At the PET-OMAD-S (machine-learned potential) level, tetragonal Hf5In2Nb in I4/mmm shows a bulk modulus of 100 GPa.